DFT results

* hexagonal Ta₂YB₆ (P6/mmm): PBE net magnetic moment μ 0.0 μ_B/atom
* monoclinic NaCsSi₂ (C2/c): r²SCAN net magnetic moment μ 0.0 μ_B/atom
* tetragonal PdMn₂Ba₂Sb₄ (P4mm): r²SCAN net magnetic moment μ 0.0 μ_B/atom
* monoclinic Ga₂BeS₄ (Pc): r²SCAN net magnetic moment μ 0.0 μ_B/atom
* orthorhombic AuRbTe (Pmma): HSEsol net magnetic moment μ 0.0 μ_B/atom
* defect chalcopyrite Al₂CdS₄ (I-4): HSEsol net magnetic moment μ 0.0 μ_B/atom
* hexagonal close-packed Re: PBE net magnetic moment μ 0.0 μ_B/atom
* CaNiF5 (C2/m): r²SCAN+U net magnetic moment μ 0.0 μ_B/atom